DFT results

compound, space group, case, theory, surface energy [J m⁻²]
MgNiMnF6, P-421m, (110) surface, r²SCAN+U, 0.67